First-principles data

Calculations on MoSi₂ in the amorphous state (melt-quenched, atoms at rest) with r²SCAN + Kubo-Greenwood on PBEsol geometries (remark: this method missed its lab check on glasses; the true value may be far higher, owing to localization; such Si-rich glasses come out far too low; a learned potential made the glass) yield a residual electrical resistivity ρ_res of 432 μΩ-cm. With PBEsol + Kubo-Greenwood, we obtain for random vacancies on the Ca sublattice of cubic Al₂Ca (Fd3̄m) (5.9 per 100 lattice sites, or 18% of the Ca sites, atoms at rest, averaged over directions) (remark: not checked against measurements) a residual (zero-temperature) resistivity of 20.8 μΩ-cm and a ρ_res/c (c = defect concentration) of 3.5 μΩ cm per % of sites. Calculations on randomly distributed B interstitials in cubic W (Im3̄m) (12.0 per 100 lattice sites, atoms at rest, averaged over directions) with r²SCAN + Kubo-Greenwood on PBEsol geometries (remark: not checked against measurements; spin-orbit coupling, which is left out, would probably raise it) yield a residual (zero-temperature) resistivity of 70.2 μΩ-cm and a ρ_res/c (c = defect concentration) of 5.9 μΩ cm per % of sites. Calculations on randomly placed Mo atoms on Si sites in Mo3Si (Pm-3n) (3.1 per 100 lattice sites, or 12% of the Si sites, atoms at rest, averaged over directions) with PBEsol + Kubo-Greenwood (remark: not checked against measurements) yield a residual (zero-temperature) resistivity of 60.4 μΩ-cm and a ρ_res/c (c = defect concentration) of 19 μΩ cm per % of sites. Calculations on Al randomly substituted for Au in cubic AuAl₂ (Fm3̄m) (5.8 per 100 lattice sites, or 17% of the Au sites, atoms at rest, averaged over directions) with LDA + Kubo-Greenwood on PBEsol geometries (remark: not checked against measurements; spin-orbit coupling, which is left out, would probably raise it) yield a residual (zero-temperature) resistivity of 14.7 μΩ-cm and a ρ_res/c (c = defect concentration) of 2.5 μΩ cm per % of sites. Calculations on randomly placed N vacancies in HfN (Fm-3m) (2.9 per 100 lattice sites, or 6% of the N sites, atoms at rest, averaged over directions) with LDA + Kubo-Greenwood on PBEsol geometries (remark: not checked against measurements) yield a residual (zero-temperature) resistivity of 29.7 μΩ-cm and a ρ_res/c (c = defect concentration) of 10 μΩ cm per % of sites. Calculations on randomly placed P atoms on Si sites in NiSi (Pnma) (12.0 per 100 lattice sites, or 24% of the Si sites, atoms at rest, averaged over directions) with r²SCAN + Kubo-Greenwood on PBEsol geometries (remark: not checked against measurements) yield a residual (zero-temperature) resistivity of 26.2 μΩ-cm and a ρ_res/c (c = defect concentration) of 2.2 μΩ cm per % of sites. With LDA + Kubo-Greenwood on PBEsol geometries, we obtain for Al randomly substituted for Ti in tetragonal TiAl (P4/mmm) (5.9 per 100 lattice sites, or 12% of the Ti sites, atoms at rest, averaged over directions) (remark: not checked against measurements) a residual (zero-temperature) resistivity of 72.4 μΩ-cm and a ρ_res/c (c = defect concentration) of 12 μΩ cm per % of sites. Calculations on anti-site disordering in orthorhombic HfSi₂ (Cmcm) (long-range order parameter 0.76, where 1 is ordered and 0 random, atoms at rest, averaged over directions) with PBEsol + Kubo-Greenwood (remark: not checked against measurements; the lattice partly rebuilt itself on relaxing) yield a residual (zero-temperature) resistivity of 168 μΩ-cm. With PBEsol + Kubo-Greenwood, we obtain for randomly distributed O interstitials in tetragonal CuAl₂ (I4/mcm) (11.9 per 100 lattice sites, atoms at rest, averaged over directions) (remark: not checked against measurements; a cell changed shape, which a film might not allow) a residual (zero-temperature) resistivity of 59.0 μΩ-cm and a ρ_res/c (c = defect concentration) of 5.0 μΩ cm per % of sites. Calculations on randomly distributed H interstitials in orthorhombic TiSi₂ (Fddd) (6.2 per 100 lattice sites, atoms at rest, averaged over directions) with LDA + Kubo-Greenwood on PBEsol geometries (remark: not checked against measurements; the extrapolation to zero broadening is over 20% unsure; may be somewhat high, as the method gives the perfect crystal a resistivity too) yield a residual (zero-temperature) resistivity of 8.4 μΩ-cm and a ρ_res/c (c = defect concentration) of 1.4 μΩ cm per % of sites. Calculations on random vacancies on the Au sublattice of monoclinic AuAl (P2₁/m) (6.0 per 100 lattice sites, or 12% of the Au sites, atoms at rest, averaged over directions) with PBEsol + Kubo-Greenwood (remark: not checked against measurements; the perfect host distorts too; a cell changed shape, which a film might not allow) yield a residual (zero-temperature) resistivity of 37.0 μΩ-cm and a ρ_res/c (c = defect concentration) of 6.2 μΩ cm per % of sites.